Simulation summary

Q: What does SevenNet-0 (machine-learned potential) give for Ti₄InSiC₂ (P-6m2, no. 187)?
A: The lowest optical phonon at the zone centre (negative if imaginary) is 70.87 cm⁻¹.

Task: estimate the DFT-PBEsol result for ScNiAlN (P4/nmm).
Answer: lowest optical phonon at the zone centre (negative if imaginary) 127.1 cm⁻¹

Q: What does DFT-PBEsol give for KNaRu$_{2}$O$_{6}$ (C2/c) (remark: not the ground state)?
A: The lowest optical phonon at the zone centre (negative if imaginary) is 52.28 cm⁻¹.

Task: estimate the DFT-PBEsol result for V4Cr3 (Cm).
Answer: lowest optical phonon at the zone centre (negative if imaginary) 149.8 cm⁻¹

Q: What does DFT-PBEsol give for ScAu$_{8}$Ga$_{2}$ (P$\bar{1}$)?
A: The lowest optical phonon at the zone centre (negative if imaginary) is 42.66 cm⁻¹.

Q: What does DFT-PBEsol give for LaIr$_{2}$GaGe (P4/nmm)?
A: The lowest optical phonon at the zone centre (negative if imaginary) is 53.53 cm⁻¹.

Q: What does DFT-PBEsol give for CoPd$_{2}$ (C2/m)?
A: The lowest optical phonon at the zone centre (negative if imaginary) is 73.97 cm⁻¹.

Task: estimate the MACE-MPA-0 (machine-learned potential) result for NbMoCr2C2 (P4mm).
Answer: lowest optical phonon at the zone centre (negative if imaginary) 138.6 cm⁻¹

Q: What does DFT-PBEsol give for BaPdNiZn (R3m)?
A: The lowest optical phonon at the zone centre (negative if imaginary) is 50.81 cm⁻¹.

Q: What does PET-OMAD-S (machine-learned potential) give for V$_{2}$Ru$_{3}$Ge$_{2}$ (R3m)?
A: The lowest optical phonon at the zone centre (negative if imaginary) is 127.3 cm⁻¹.

Task: estimate the MACE-MPA-0 (machine-learned potential) result for YGa$_{3}$Al$_{2}$ (P$\bar{3}$m1).
Answer: lowest optical phonon at the zone centre (negative if imaginary) 81.41 cm⁻¹

Q: What does DFT-PBEsol give for Ga$_{3}$Al$_{2}$As$_{2}$Sb$_{3}$ (I$\bar{4}$m2)?
A: The lowest optical phonon at the zone centre (negative if imaginary) is 44.35 cm⁻¹.

Task: estimate the MEAM (force field) result for Co2Ni (I4/mmm).
Answer: lowest optical phonon at the zone centre (negative if imaginary) 194.2 cm⁻¹

Q: What does DFT-PBEsol give for Ag$_{8}$P (I4/mmm)?
A: The lowest optical phonon at the zone centre (negative if imaginary) is 79.26 cm⁻¹.

Q: What does SevenNet-l3i5 (machine-learned potential) give for Ti$_{6}$Sn$_{2}$O (Fm$\bar{3}$m)?
A: The lowest optical phonon at the zone centre (negative if imaginary) is 98.27 cm⁻¹.

Task: estimate the DFT-PBEsol result for Y$_{2}$Pt$_{2}$Bi (P4/mbm).
Answer: lowest optical phonon at the zone centre (negative if imaginary) 52.73 cm⁻¹